1. a-InGaZnO4 (cooling rate 270 K/ps), O atom (bonded to 2 In and 1 Ga; 3.46 Å from the defect) at interstitial H (charge +1; as a hydroxyl; nearest metals Zn at 2.5 Å, Zn at 2.5 Å, In at 2.7 Å, Ga at 3.0 Å and Ga at 3.0 Å): HSE06 on r²SCAN geometries (remark: such values missed their lab check; a learned potential made the glass) ¹⁷O QCC (C_Q) 5.85 MHz